Calculated properties

triclinic CuInSi4P4 (No. 1) by r2SCAN meta-GGA → r2SCAN electronic dielectric constant 12.01
trigonal LiMg3Ir2GaGe (No. 164) by r2SCAN+rVV10 → shear modulus G 40 GPa, modulus of elasticity in tension 106 GPa
orthorhombic Cs3YRu4Si2P2(010) surface (No. 63) by r2SCAN+rVV10 → workfunction 2.06 eV
ThCo5 (P6/mmm), (21-30) surface by r2SCAN meta-GGA → E_surf 1.84 J/m^2
trigonal Zr30BeIn4CBi18 (No. 157) by DFT-LDA → mass per unit volume 10.04 g/cm^3, signed distance to the hull of all other phases (positive above) 12 meV per atom, electronic density of states at the Fermi level N(E_F) 0.42 per eV per atom
monoclinic Ti3GeSiN6 (No. 11) by r2SCAN meta-GGA → magnetic moment 0.00 μB/atom
tetragonal BaAgZnAlTe4 (No. 82) by r2SCAN+rVV10 → theoretical band gap 0.62 eV
tetragonal TaNb2C3 (No. 139) by r2SCAN meta-GGA → formation energy from the elements -0.66 eV atom⁻¹